Relaxed structures from a DFT study of Mg on Si's site next to Mg on Si's site in SiC (P63mc)

They can include metastable forms and reference structures, such as a clean host or a free molecule. Learned potentials proposed many of the starting structures, and made any amorphous part.

A periodic cell (C80Mg2Si78, charge -2, net moment 2 μB), relaxed in HSE06:
160
Lattice="-6.1558 10.6622 0 7.6948 -2.6655 -10.0772 -12.3116 -5.3311 0" pbc="T T T"
Si -0.019 -5.266 -10.075
Si -7.735 2.652 -10.07
Mg -3.12 5.364 -10.05
Mg -4.633 2.702 -10.048
C -6.158 -5.329 -8.189
C -3.082 -5.333 -8.189
C -7.695 -2.668 -8.188
C -4.616 -2.66 -8.192
C -1.536 -2.661 -8.188
C 1.538 -2.667 -8.189
C 4.613 -2.671 -8.186
C -9.23 -0.002 -8.189
C -6.154 0.006 -8.19
C -3.078 0.012 -8.189
C 0 0.006 -8.186
C 3.076 -0.004 -8.189
C -10.777 2.662 -8.187
C -7.697 2.662 -8.188
C -1.537 2.67 -8.183
C 1.541 2.665 -8.187
C -6.154 5.335 -8.182
C 0 5.328 -8.184
C -4.627 2.684 -7.99
C -3.084 5.327 -7.979
Si -4.621 -6.222 -7.563
Si -6.153 -3.552 -7.562
Si 0.006 -3.556 -7.556
Si -3.076 -3.549 -7.565
Si -7.687 -0.884 -7.564
Si -4.614 -0.876 -7.563
Si -1.544 -0.88 -7.561
Si 1.534 -0.897 -7.562
Si 4.614 -0.899 -7.564
Si -9.233 1.776 -7.559
Si -0.007 1.783 -7.554
Si 3.075 1.773 -7.563
Si -7.684 4.443 -7.568
Si 1.535 4.445 -7.559
Si -0.009 7.1 -7.558
Si -6.139 1.789 -7.532
Si -3.094 1.799 -7.537
Si -4.604 4.443 -7.492
Si -1.557 4.452 -7.531
Si -3.082 7.086 -7.532
C -7.695 -6.217 -5.669
C -9.237 -3.557 -5.672
C -6.153 -3.551 -5.671
C -3.077 -3.553 -5.674
C -10.768 -0.888 -5.66
C -7.694 -0.887 -5.672
C -4.615 -0.881 -5.668
C -1.54 -0.889 -5.665
C 1.531 -0.89 -5.666
C -12.314 1.776 -5.659
C -9.235 1.776 -5.667
C 0.003 1.775 -5.657
C -10.774 4.442 -5.671
C -7.684 4.435 -5.679
C -6.153 7.107 -5.66
C -6.176 1.766 -5.638
C -3.059 1.776 -5.635
C -1.517 4.432 -5.625
C -4.634 4.454 -5.594
C -3.08 7.133 -5.633
Si -7.697 -2.663 -5.06
Si 3.07 -0.006 -5.054
Si -9.217 5.324 -5.07
Si -6.158 -5.329 -5.047
Si -4.614 -2.655 -5.04
Si -1.535 -2.668 -5.044
Si -12.308 -0.002 -5.026
Si -9.229 0 -5.04
Si -6.157 0.003 -5.036
Si -3.075 0.007 -5.034
Si -0.004 -0.002 -5.039
Si -10.772 2.664 -5.044
Si -7.695 2.663 -5.034
Si -4.621 2.666 -5.039
Si -1.533 2.664 -5.018
Si 1.539 2.665 -5.04
Si -6.156 5.332 -5.02
Si -3.076 5.336 -5.04
Si -4.617 7.998 -5.029
Si -1.544 8 -5.034
C -9.248 -5.339 -3.172
C -7.706 -2.658 -3.191
C -4.617 -2.652 -3.158
C -9.229 0.003 -3.15
C -6.154 0.005 -3.162
C -3.078 0.003 -3.158
C -13.852 2.665 -3.158
C -10.761 2.668 -3.166
C -12.316 5.327 -3.156
C -9.202 5.317 -3.211
C -7.688 7.989 -3.166
C -10.776 -2.666 -3.15
C -12.303 0.007 -3.137
C -0.007 -0.004 -3.148
C -7.693 2.668 -3.148
C -4.616 2.659 -3.141
C -1.535 2.664 -3.132
C -6.156 5.332 -3.135
C -3.071 5.331 -3.141
C -4.62 7.996 -3.142
Si -7.716 -4.425 -2.568
Si -10.731 6.209 -2.583
Si -10.781 -4.446 -2.523
Si -12.313 -1.773 -2.511
Si -9.235 -1.776 -2.52
Si -6.18 -1.766 -2.513
Si -3.058 -1.771 -2.507
Si -13.85 0.891 -2.51
Si -10.765 0.897 -2.512
Si -7.687 0.891 -2.513
Si -4.617 0.881 -2.517
Si -1.547 0.886 -2.508
Si -12.308 3.534 -2.512
Si -15.386 3.55 -2.523
Si -9.228 3.561 -2.526
Si -6.152 3.552 -2.515
Si -3.08 3.552 -2.515
Si -7.693 6.219 -2.521
Si -4.612 6.216 -2.516
Si -6.16 8.879 -2.51
C -10.596 6.128 -0.793
C -6.338 -1.674 -0.703
C -12.31 3.402 -0.692
C -14.089 6.361 -0.724
C -9.076 8.957 -0.69
C -10.806 -4.442 -0.627
C -12.324 -1.768 -0.619
C -9.291 -1.763 -0.626
C -13.864 0.868 -0.617
C -10.759 0.882 -0.62
C -7.705 0.922 -0.62
C -4.62 0.879 -0.624
C -1.537 0.911 -0.616
C -9.219 3.545 -0.629
C -3.087 3.546 -0.62
C -15.378 3.55 -0.628
C -6.149 3.553 -0.62
C -7.656 6.22 -0.626
C -4.603 6.217 -0.62
C -6.121 8.877 -0.617
Si -10.797 -2.664 0
Si -12.309 0.009 -0.004
Si -9.23 0.012 0
Si -6.179 -0.003 -0.015
Si -3.07 -0.019 -0.01
Si -4.619 2.65 -0.003
Si -16.912 2.662 -0.001
Si -13.83 2.657 -0.01
Si -10.777 2.673 -0.01
Si -7.695 2.673 0
Si -1.543 2.672 -0.001
Si -9.189 5.32 -0.003
Si -6.139 5.33 -0.001
Si -3.077 5.319 0
Si -7.687 8.007 -0.01
Si -6.176 10.652 0

A periodic cell (C80Mg2Si78, charge -1, net moment 3 μB), relaxed in HSE06:
160
Lattice="-6.1558 10.6622 0 7.6948 -2.6655 -10.0772 -12.3116 -5.3311 0" pbc="T T T"
Si -6.155 -0.012 -10.073
Si -3.07 -0.006 -10.076
Si 0.008 -0.006 -10.076
Si -4.651 2.642 -10.061
Si -1.496 2.609 -10.068
Si 4.615 2.661 -10.075
C -1.526 2.496 -8.261
C 0.242 5.469 -8.29
C -6.162 -5.327 -8.185
C -3.092 -5.326 -8.189
C -7.694 -2.668 -8.184
C -4.623 -2.672 -8.188
C -1.542 -2.667 -8.189
C 4.611 -2.661 -8.186
C 1.521 -2.639 -8.189
C -9.199 0.003 -8.187
C -6.149 -0.005 -8.186
C -3.09 -0.022 -8.189
C 0.013 -0.018 -8.189
C 3.075 -0.001 -8.189
C -10.756 2.688 -8.191
C -7.695 2.664 -8.19
C -4.622 2.666 -8.182
C 1.54 2.661 -8.188
C -6.201 5.331 -8.191
C -3.27 5.439 -8.059
Si -4.622 -6.205 -7.557
Si -6.157 -3.555 -7.555
Si -3.08 -3.55 -7.56
Si -0.002 -3.555 -7.562
Si -7.678 -0.894 -7.551
Si -4.614 -0.9 -7.556
Si -1.537 -0.889 -7.564
Si 1.532 -0.886 -7.557
Si 4.612 -0.887 -7.561
Si -9.229 1.779 -7.556
Si -6.153 1.773 -7.556
Si -3.06 1.768 -7.576
Si -0.014 1.759 -7.57
Si 3.076 1.772 -7.559
Si -7.715 4.444 -7.561
Mg -1.526 4.429 -7.593
Si -4.675 4.445 -7.522
Si 1.583 4.428 -7.546
Si -3.11 7.152 -7.524
Si 0.003 7.153 -7.546
C -7.7 -6.216 -5.666
C -9.238 -3.554 -5.666
C -6.155 -3.551 -5.661
C -3.078 -3.552 -5.665
C -10.772 -0.885 -5.658
C -7.693 -0.89 -5.66
C -4.614 -0.89 -5.661
C -1.538 -0.887 -5.669
C 1.533 -0.883 -5.66
C -12.312 1.784 -5.658
C -9.234 1.777 -5.663
C -6.155 1.773 -5.667
C -3.075 1.785 -5.673
C -0.006 1.782 -5.667
C -10.776 4.445 -5.665
C -7.698 4.44 -5.668
C -6.152 7.105 -5.667
C -4.636 4.434 -5.629
C -3.081 7.132 -5.631
C -1.54 4.467 -5.506
Si -9.231 5.331 -5.053
Si -6.164 -5.331 -5.05
Si -7.7 -2.669 -5.04
Si -4.615 -2.663 -5.027
Si -1.532 -2.666 -5.049
Si -12.324 0.002 -5.018
Si -9.233 0 -5.035
Si -6.152 0 -5.039
Si -3.074 0.012 -5.048
Si -0.006 0.01 -5.042
Si 3.072 0.001 -5.04
Si -13.852 2.672 -5.03
Si -10.774 2.667 -5.041
Si -7.69 2.663 -5.044
Si -4.614 2.66 -5.034
Si -1.541 2.688 -5.034
Si 1.53 2.665 -5.042
Si -6.161 5.33 -5.031
Si -3.076 5.336 -5.027
Si -4.62 8.004 -5.032
C -9.237 -5.332 -3.15
C -10.778 -2.664 -3.153
C -7.705 -2.672 -3.162
C -6.152 0.002 -3.161
C -3.075 0.009 -3.168
C -0.003 0.004 -3.152
C -10.772 2.665 -3.156
C -7.686 2.66 -3.162
C -12.324 5.323 -3.168
C -9.222 5.322 -3.173
C -7.679 7.99 -3.171
C -4.613 -2.664 -3.127
C -12.295 0.012 -3.126
C -9.23 0 -3.147
C -13.847 2.665 -3.144
C -4.615 2.66 -3.145
C -1.54 2.659 -3.135
C -6.157 5.33 -3.145
C -3.093 5.34 -3.126
C -4.613 7.998 -3.147
Si -10.771 6.193 -2.564
Si -10.776 -4.44 -2.521
Si -7.698 -4.441 -2.524
Si -12.317 -1.773 -2.517
Si -9.24 -1.779 -2.516
Si -6.18 -1.771 -2.506
Si -3.042 -1.761 -2.518
Si -13.852 0.885 -2.515
Si -10.766 0.891 -2.508
Si -7.687 0.886 -2.518
Si -4.612 0.881 -2.518
Si -1.542 0.891 -2.509
Si -9.227 3.542 -2.539
Si -15.386 3.553 -2.518
Si -12.31 3.551 -2.52
Si -6.152 3.551 -2.52
Si -3.078 3.556 -2.516
Si -7.692 6.22 -2.528
Si -4.62 6.222 -2.509
Si -6.146 8.89 -2.53
C -6.316 -1.705 -0.675
C -9.222 3.515 -0.664
C -10.768 5.943 -0.719
C -9.047 8.975 -0.703
C -10.77 -4.436 -0.626
C -12.321 -1.767 -0.621
C -9.273 -1.778 -0.624
C -13.853 0.883 -0.619
C -10.771 0.889 -0.618
C -7.701 0.903 -0.627
C -4.612 0.879 -0.624
C -1.523 0.918 -0.615
C -12.316 3.53 -0.624
C -15.37 3.554 -0.623
C -6.152 3.554 -0.624
C -3.083 3.553 -0.619
C -13.856 6.221 -0.628
C -7.684 6.219 -0.635
C -4.614 6.223 -0.615
C -6.085 8.897 -0.642
Mg -10.727 7.997 -0.053
Si -7.651 8.024 -0.07
Si -12.306 -5.323 -0.007
Si -13.851 -2.654 0.001
Si -10.791 -2.66 -0.001
Si -7.719 -2.651 -0.007
Si -12.31 0.002 0
Si -9.233 -0.001 -0.002
Si -6.166 -0.006 -0.005
Si -3.052 -0.006 -0.012
Si -16.9 2.667 0
Si -4.617 2.655 -0.002
Si -15.391 5.333 -0.003
Si -6.151 5.332 0.001

A periodic cell (C80Mg2Si78, net moment 2 μB), relaxed in HSE06:
160
Lattice="-6.1558 10.6622 0 7.6948 -2.6655 -10.0772 -12.3116 -5.3311 0" pbc="T T T"
Si -7.654 2.655 -10.059
Si -0.006 5.321 -10.076
Si 1.497 7.974 -10.062
C -4.835 -2.542 -8.289
C -1.316 -2.536 -8.286
C -6.163 -5.339 -8.19
C -7.723 -2.662 -8.195
C 1.568 -2.661 -8.192
C 4.62 -2.668 -8.191
C -9.234 0.001 -8.189
C -6.167 0.015 -8.192
C -3.078 0.001 -8.191
C 0.019 0.028 -8.189
C 3.072 0.001 -8.188
C -10.793 2.629 -8.185
C -7.676 2.637 -8.182
C -4.613 2.666 -8.188
C -1.54 2.663 -8.188
C 1.536 2.674 -8.192
C -6.147 5.326 -8.184
C -3.069 5.329 -8.187
C -0.005 5.319 -8.188
C -3.079 -5.586 -8.09
Si -6.197 -3.573 -7.554
Mg -3.074 -3.555 -7.643
Si -7.698 -0.888 -7.558
Si 1.542 -0.887 -7.556
Si 4.611 -0.89 -7.562
Si -1.524 -0.846 -7.551
Si -9.233 1.774 -7.556
Si -3.077 1.779 -7.559
Si 0.004 1.795 -7.553
Si 3.061 1.777 -7.557
Si -4.607 4.442 -7.556
Si -1.54 4.436 -7.555
Si 1.539 4.444 -7.556
Si -3.063 7.103 -7.556
Si -0.014 7.089 -7.554
Si -4.657 -6.269 -7.52
Si 0.045 -3.569 -7.549
Si -4.626 -0.855 -7.548
Si -6.143 1.774 -7.546
Si -7.655 4.4 -7.517
C -7.698 -6.22 -5.668
C -9.238 -3.552 -5.664
C -6.157 -3.559 -5.667
C -10.771 -0.888 -5.663
C -7.693 -0.889 -5.667
C -4.617 -0.892 -5.662
C -1.539 -0.888 -5.665
C 1.538 -0.888 -5.664
C -12.316 1.773 -5.666
C -9.233 1.783 -5.666
C -6.151 1.771 -5.657
C -3.081 1.772 -5.669
C 0.001 1.781 -5.661
C -4.611 4.44 -5.661
C -1.539 4.439 -5.665
C -6.148 7.106 -5.659
C -3.075 7.107 -5.662
C -10.793 4.427 -5.631
C -7.672 4.43 -5.63
C -3.075 -3.561 -5.52
Si -6.164 -5.334 -5.028
Si -10.773 -2.662 -5.027
Si -7.692 -2.668 -5.044
Si -4.621 -2.669 -5.031
Si -1.531 -2.666 -5.032
Si -9.232 0.005 -5.046
Si -6.156 -0.005 -5.036
Si -3.079 -0.001 -5.037
Si -0.001 0.002 -5.046
Si 3.08 0.001 -5.049
Si -10.778 2.656 -5.03
Si -7.689 2.658 -5.029
Si -4.615 2.664 -5.036
Si -1.545 2.662 -5.044
Si -9.233 5.311 -5.037
Si -6.144 5.329 -5.026
Si -3.075 5.328 -5.039
Si -0.002 5.331 -5.045
Si -4.612 7.998 -5.038
Si -1.538 7.998 -5.043
C -9.225 -5.33 -3.164
C -7.682 -2.671 -3.169
C -12.315 0.011 -3.17
C -9.23 0.012 -3.17
C -6.153 -0.003 -3.15
C -3.079 -0.003 -3.151
C -0.008 -0.002 -3.162
C -13.85 2.673 -3.157
C -4.621 2.665 -3.151
C -1.555 2.658 -3.17
C -3.08 5.331 -3.152
C -10.773 -2.654 -3.127
C -4.62 -2.663 -3.139
C -10.773 2.662 -3.145
C -7.693 2.668 -3.147
C -12.313 5.333 -3.143
C -9.233 5.32 -3.138
C -6.15 5.336 -3.143
C -7.685 8 -3.14
C -4.613 8.001 -3.149
Si -10.773 -4.454 -2.556
Si -7.692 -4.435 -2.521
Si -12.349 -1.762 -2.521
Si -9.198 -1.761 -2.519
Si -6.155 -1.779 -2.509
Si -3.075 -1.779 -2.519
Si -13.855 0.896 -2.536
Si -10.773 0.884 -2.532
Si -7.688 0.894 -2.529
Si -4.617 0.889 -2.52
Si -1.543 0.892 -2.525
Si -9.234 3.547 -2.514
Si -15.386 3.56 -2.525
Si -12.31 3.555 -2.519
Si -6.156 3.558 -2.518
Si -3.083 3.552 -2.516
Si -10.77 6.219 -2.518
Si -7.695 6.218 -2.519
Si -4.614 6.225 -2.517
Si -6.152 8.887 -2.517
C -10.774 -4.69 -0.692
C -12.498 -1.684 -0.707
C -9.046 -1.682 -0.704
C -6.111 -1.777 -0.617
C -13.889 0.933 -0.646
C -10.772 0.885 -0.635
C -7.653 0.937 -0.64
C -4.612 0.894 -0.626
C -1.545 0.895 -0.629
C -15.385 3.553 -0.629
C -12.309 3.558 -0.623
C -9.237 3.552 -0.619
C -6.162 3.572 -0.625
C -3.123 3.555 -0.623
C -13.841 6.23 -0.624
C -10.767 6.221 -0.622
C -7.699 6.216 -0.624
C -4.623 6.231 -0.625
C -9.22 8.887 -0.624
C -6.163 8.867 -0.624
Mg -10.772 -2.593 -0.083
Si -12.35 0.007 -0.074
Si -9.191 0.01 -0.072
Si -7.669 -2.639 -0.012
Si -6.143 0.001 -0.007
Si -3.078 0.002 -0.004
Si -16.927 2.67 0
Si -13.849 2.679 -0.003
Si -10.773 2.659 -0.006
Si -7.688 2.688 -0.002
Si -4.636 2.671 -0.002
Si -1.564 2.689 -0.016
Si -12.305 5.336 -0.002
Si -9.236 5.327 -0.001
Si -6.157 5.34 -0.003
Si -3.09 5.334 -0.01
Si -10.752 7.998 0

A periodic cell (C80Mg2Si78, charge +1, net moment 5 μB), relaxed in HSE06:
160
Lattice="-6.1558 10.6622 0 7.6948 -2.6655 -10.0772 -12.3116 -5.3311 0" pbc="T T T"
Si -6.157 -5.315 -10.073
Si -0.031 -5.332 -10.076
Si 1.53 -2.646 -10.073
Si 4.624 -2.621 -10.059
Si -6.16 -0.013 -10.074
Si 3.079 0.004 -10.076
Si -4.653 2.637 -10.065
Si 4.618 2.663 -10.075
C -1.533 2.42 -8.272
C 0.225 5.452 -8.269
C -6.16 -5.327 -8.186
C -3.089 -5.325 -8.19
C -7.692 -2.666 -8.186
C -4.62 -2.669 -8.19
C -1.542 -2.665 -8.19
C 4.611 -2.658 -8.178
C 1.521 -2.64 -8.189
C -9.2 0.005 -8.19
C -6.15 -0.002 -8.187
C -3.086 -0.021 -8.193
C 0.007 -0.015 -8.191
C 3.077 0.003 -8.188
C -10.757 2.686 -8.192
C -7.697 2.666 -8.191
C -4.628 2.667 -8.183
C 1.545 2.665 -8.186
C -6.195 5.333 -8.191
C -3.25 5.429 -8.075
Si -4.62 -6.204 -7.556
Si -6.155 -3.553 -7.556
Si -3.081 -3.551 -7.561
Si -0.005 -3.553 -7.56
Si -7.677 -0.893 -7.551
Si -4.623 -0.901 -7.556
Si -1.538 -0.892 -7.559
Si 4.614 -0.878 -7.552
Si -9.228 1.78 -7.554
Si -6.164 1.773 -7.555
Si 3.086 1.774 -7.554
Si -7.715 4.443 -7.559
Mg -1.516 4.435 -7.589
Si 1.542 -0.882 -7.549
Si 0.034 1.749 -7.538
Si -3.112 1.752 -7.547
Si -4.677 4.443 -7.527
Si 1.592 4.432 -7.538
Si -3.105 7.155 -7.523
Si 0.009 7.153 -7.543
C -7.699 -6.218 -5.664
C -9.236 -3.555 -5.664
C -6.155 -3.553 -5.661
C -3.078 -3.552 -5.665
C -10.764 -0.888 -5.655
C -7.691 -0.89 -5.662
C -4.616 -0.891 -5.663
C -1.538 -0.886 -5.667
C 1.537 -0.885 -5.659
C -12.311 1.781 -5.659
C -9.233 1.777 -5.663
C -6.156 1.776 -5.667
C -3.08 1.78 -5.664
C 0.002 1.776 -5.657
C -10.775 4.445 -5.665
C -7.698 4.441 -5.668
C -6.151 7.106 -5.667
C -4.634 4.436 -5.636
C -3.079 7.127 -5.636
C -1.532 4.442 -5.483
Si -6.162 -5.332 -5.05
Si -1.533 -2.668 -5.056
Si -3.078 0.003 -5.05
Si -9.231 5.33 -5.055
Si -10.77 -2.666 -5.032
Si -7.698 -2.668 -5.045
Si -4.616 -2.666 -5.041
Si -12.298 0.007 -5.018
Si -9.226 0.002 -5.034
Si -6.154 0.003 -5.046
Si -0.001 0 -5.038
Si 3.076 0.001 -5.036
Si -13.85 2.672 -5.028
Si -10.77 2.668 -5.041
Si -7.693 2.665 -5.045
Si -4.623 2.663 -5.03
Si -1.538 2.656 -5.02
Si -6.165 5.332 -5.034
Si -3.093 5.34 -5.031
Si -4.62 8.002 -5.033
C -7.705 -2.672 -3.164
C -6.152 0.009 -3.165
C -3.077 0.013 -3.167
C 0 0.003 -3.151
C -10.772 2.665 -3.154
C -7.687 2.664 -3.159
C -12.325 5.323 -3.168
C -9.222 5.324 -3.17
C -7.68 7.992 -3.169
C -9.236 -5.332 -3.149
C -10.775 -2.665 -3.149
C -4.617 -2.666 -3.126
C -12.299 0.007 -3.129
C -9.229 0.001 -3.148
C -13.847 2.664 -3.145
C -4.616 2.664 -3.144
C -1.539 2.656 -3.13
C -6.156 5.332 -3.147
C -3.084 5.335 -3.134
C -4.612 7.996 -3.149
Si -3.051 -1.759 -2.566
Si -10.777 6.187 -2.566
Si -10.772 -4.44 -2.52
Si -7.698 -4.443 -2.526
Si -12.312 -1.775 -2.516
Si -9.237 -1.777 -2.52
Si -6.186 -1.761 -2.535
Si -13.85 0.887 -2.516
Si -10.764 0.891 -2.512
Si -7.691 0.89 -2.523
Si -4.617 0.889 -2.523
Si -1.537 0.887 -2.514
Si -12.311 3.55 -2.523
Si -9.228 3.543 -2.544
Si -15.385 3.554 -2.52
Si -6.154 3.554 -2.521
Si -3.078 3.555 -2.515
Si -7.691 6.219 -2.536
Si -4.619 6.222 -2.514
Si -6.142 8.89 -2.538
C -6.329 -1.68 -0.694
C -2.855 -1.648 -0.715
C -9.222 3.511 -0.653
C -10.775 5.967 -0.717
C -10.77 -4.438 -0.626
C -12.317 -1.773 -0.623
C -9.262 -1.776 -0.627
C -13.853 0.883 -0.622
C -10.772 0.886 -0.621
C -7.703 0.902 -0.629
C -4.617 0.891 -0.625
C -1.524 0.906 -0.62
C -12.318 3.531 -0.626
C -15.378 3.555 -0.626
C -6.153 3.556 -0.624
C -3.081 3.555 -0.62
C -13.855 6.219 -0.629
C -7.686 6.218 -0.633
C -4.614 6.221 -0.619
C -6.102 8.9 -0.648
Mg -10.75 7.983 -0.063
Si -12.302 -5.322 -0.001
Si -10.787 -2.663 0
Si -12.312 0 -0.001
Si -9.234 0 -0.002
Si -16.901 2.662 0
Si -10.774 2.655 -0.004
Si -7.682 2.661 -0.001
Si -15.393 5.33 -0.002
Si -9.2 5.281 -0.04
Si -6.143 5.327 0.001
Si -7.626 7.995 -0.037

A periodic cell (C80Mg2Si78, net moment 4 μB), relaxed in HSE06:
160
Lattice="-6.1558 10.6622 0 7.6948 -2.6655 -10.0772 -12.3116 -5.3311 0" pbc="T T T"
Si -6.156 -0.011 -10.076
Si -4.658 2.645 -10.064
C -1.533 2.427 -8.273
C 0.236 5.457 -8.285
C -6.161 -5.326 -8.187
C -3.093 -5.324 -8.19
C -7.692 -2.667 -8.187
C -4.621 -2.668 -8.191
C -1.543 -2.663 -8.191
C 4.613 -2.664 -8.189
C 1.519 -2.64 -8.192
C -9.195 0.004 -8.19
C -6.149 -0.003 -8.188
C -3.086 -0.019 -8.193
C 0.006 -0.013 -8.192
C 3.077 -0.001 -8.19
C -10.755 2.687 -8.193
C -7.697 2.666 -8.191
C -4.631 2.667 -8.182
C 1.547 2.665 -8.188
C -6.203 5.333 -8.192
C -3.272 5.424 -8.078
Si -4.621 -6.205 -7.558
Si -6.156 -3.555 -7.556
Si -0.005 -3.554 -7.562
Si -3.081 -3.55 -7.56
Si -7.676 -0.895 -7.551
Si -4.621 -0.9 -7.554
Si -1.538 -0.891 -7.558
Si 1.541 -0.886 -7.554
Si 4.614 -0.888 -7.562
Si -9.229 1.78 -7.557
Si -6.165 1.772 -7.555
Si 3.086 1.771 -7.558
Si -7.718 4.445 -7.561
Mg -1.52 4.455 -7.614
Si 0.008 7.151 -7.551
Si -3.111 1.756 -7.548
Si 0.033 1.752 -7.54
Si -4.684 4.444 -7.524
Si 1.592 4.434 -7.546
Si -3.105 7.149 -7.534
C -7.699 -6.219 -5.668
C -9.236 -3.556 -5.666
C -6.155 -3.552 -5.662
C -3.079 -3.552 -5.665
C -10.765 -0.888 -5.66
C -7.691 -0.891 -5.661
C -4.616 -0.891 -5.662
C -1.538 -0.887 -5.667
C 1.536 -0.885 -5.661
C -12.31 1.78 -5.662
C -9.234 1.776 -5.663
C -6.158 1.773 -5.666
C -3.081 1.78 -5.665
C 0.001 1.776 -5.658
C -10.776 4.445 -5.666
C -7.7 4.44 -5.668
C -6.152 7.105 -5.668
C -4.64 4.432 -5.633
C -3.079 7.126 -5.64
C -1.535 4.442 -5.503
Si -6.164 -5.332 -5.052
Si -9.232 5.331 -5.054
Si -10.771 -2.666 -5.035
Si -7.698 -2.669 -5.041
Si -4.616 -2.665 -5.029
Si -1.533 -2.668 -5.05
Si -12.304 0.004 -5.025
Si -9.227 0.001 -5.034
Si -6.154 -0.001 -5.039
Si -3.077 0.002 -5.042
Si -0.002 -0.001 -5.036
Si 3.076 0 -5.039
Si -13.851 2.67 -5.033
Si -10.771 2.667 -5.042
Si -7.693 2.665 -5.044
Si -4.624 2.66 -5.027
Si -1.54 2.661 -5.023
Si -6.166 5.331 -5.033
Si -3.092 5.336 -5.038
Si -4.62 8 -5.035
C -9.236 -5.333 -3.151
C -10.777 -2.665 -3.151
C -7.706 -2.672 -3.163
C -6.153 0.004 -3.161
C -3.076 0.008 -3.167
C -0.001 0.002 -3.15
C -10.771 2.666 -3.155
C -7.688 2.663 -3.159
C -12.325 5.324 -3.169
C -9.222 5.325 -3.171
C -7.678 7.991 -3.173
C -4.61 7.996 -3.15
C -4.614 -2.661 -3.128
C -12.299 0.007 -3.134
C -9.229 0 -3.148
C -13.846 2.664 -3.148
C -4.616 2.66 -3.143
C -1.539 2.655 -3.134
C -6.156 5.33 -3.146
C -3.085 5.334 -3.138
Si -10.775 6.197 -2.571
Si -10.774 -4.441 -2.52
Si -7.699 -4.44 -2.525
Si -12.314 -1.776 -2.517
Si -9.238 -1.778 -2.516
Si -6.184 -1.768 -2.511
Si -3.041 -1.762 -2.521
Si -13.85 0.886 -2.519
Si -10.765 0.891 -2.513
Si -7.689 0.887 -2.519
Si -4.614 0.88 -2.518
Si -1.54 0.885 -2.508
Si -9.227 3.546 -2.544
Si -15.384 3.553 -2.52
Si -12.311 3.552 -2.523
Si -6.152 3.552 -2.52
Si -3.078 3.552 -2.516
Si -7.689 6.223 -2.535
Si -4.618 6.222 -2.515
Si -6.143 8.887 -2.531
C -6.327 -1.697 -0.68
C -9.221 3.517 -0.653
C -10.776 5.954 -0.72
C -9.044 8.975 -0.705
C -10.77 -4.435 -0.627
C -12.321 -1.766 -0.624
C -9.276 -1.776 -0.624
C -13.852 0.884 -0.623
C -10.773 0.891 -0.622
C -7.703 0.907 -0.627
C -4.613 0.879 -0.624
C -1.522 0.917 -0.616
C -12.315 3.535 -0.627
C -15.369 3.556 -0.626
C -6.151 3.555 -0.624
C -3.082 3.554 -0.621
C -13.858 6.223 -0.628
C -7.68 6.223 -0.635
C -4.611 6.222 -0.62
C -6.082 8.897 -0.642
Mg -10.74 8.014 -0.077
Si -7.648 8.029 -0.069
Si -12.304 -5.322 -0.007
Si -13.85 -2.653 0
Si -10.792 -2.659 -0.002
Si -7.724 -2.649 -0.008
Si -12.311 0.002 -0.002
Si -9.234 0 -0.004
Si -6.169 -0.002 -0.008
Si -3.053 -0.003 -0.014
Si -16.896 2.667 -0.002
Si -10.771 2.66 -0.004
Si -7.682 2.66 -0.003
Si -4.614 2.655 -0.004
Si -15.392 5.334 -0.004
Si -9.192 5.291 -0.042
Si -6.144 5.33 -0.003
Si -3.077 5.326 0
